Computed values

Crystal, Space group, Case, Method, Remark, Maximum zone-center phonon frequency (no LO-TO splitting) [cm⁻¹]
TiSi3C4, "P3m1, no. 156", -, PET-OMAD-S (machine-learned potential), without LO-TO splitting, 855
ordered Ge0.6875Sn0.3125, "P3m1, no. 156", -, DFT-PBEsol, without LO-TO splitting, 261
Fe3NiCo2, Cmmm, -, DFT-PBEsol, without LO-TO splitting, 303
LiYPtPb, "F-43m, no. 216", -, vdW-DF-cx, without LO-TO splitting, 299
Zn6SSe5, "P3m1, no. 156", -, DFT-PBEsol, without LO-TO splitting, 317
ordered In0.25Ga0.5Al0.25Sb, "Amm2, no. 38", -3% biaxial strain in the (100) plane, DFT-PBEsol, without LO-TO splitting, 323
Na3ReO4, "I-42m, no. 121", -, DFT-r2SCAN, without LO-TO splitting, 871
Mg3GeO, "Pm-3m, no. 221", -, DFT-r2SCAN, without LO-TO splitting, 432
ZnIn2SnO6, "R3, no. 146", -1.2% uniaxial strain along [0001], DFT-r2SCAN, without LO-TO splitting, 639
Ag4ZrTe3S, "Cm, no. 8", -, DFT-PBEsol, without LO-TO splitting, 358
TiSiO4, I41/a, -, DFT-r2SCAN, without LO-TO splitting, 912
Cu4MnSe4, I-42m, at 4 GPa, DFT-r2SCAN, without LO-TO splitting, 268
ordered Ga0.8Al0.2P0.2As0.8, "R3m, no. 160", "-2.25% biaxial strain in the (0001) plane, other dimensions held", DFT-HSE06, without LO-TO splitting, 457
AgScSe2, "R-3m, no. 166", -, DFT-HSE06, without LO-TO splitting, 262
Ba2Zn3Ga, Pmm2, -, DFT-HSE06, without LO-TO splitting, 165
Al2PSb, R3m, at 3 GPa, DFT-r2SCAN, without LO-TO splitting, 456
V6N, P-31m, -, MACE-MPA-0 (machine-learned potential), without LO-TO splitting, 515
KTlCu4Nb2S8, "Pm, no. 6", -, DFT-PBEsol, without LO-TO splitting, 445
GeSc2STe3, "R3m, no. 160", -1% biaxial strain in the (0001) plane, rVV10, without LO-TO splitting, 272
CaIn2PbCl6, "R3, no. 146", -, DFT-r2SCAN, without LO-TO splitting, 248
BeCd2Se3, "P3m1, no. 156", -, DFT-PBEsol, without LO-TO splitting, 538
ordered LaAs0.5Sb0.5, "P4/mmm, no. 123", -, DFT-HSE06, without LO-TO splitting, 154
MoAs2, "C2/m, no. 12", +3% uniaxial strain along [001], DFT-PBEsol, without LO-TO splitting, 308
HfPdCuIn, "F-43m, no. 216", +3% biaxial strain in the (110) plane, DFT-PBEsol, without LO-TO splitting, 170